First-principles data

Task: estimate the r2SCAN meta-GGA result for Sc4CN (P2/m).
Answer: avg. Im ε_inter for λ from 800 to 2500 nm 15

Task: estimate the r2SCAN meta-GGA result for Zr3BP (Cmcm).
Answer: mean atoms-in-molecules (AIM) basin volume for Zr 15.6 Å^3, mean atoms-in-molecules (AIM) basin volume for B 17.0 Å^3 and mean atoms-in-molecules (AIM) basin volume for P 23.7 Å^3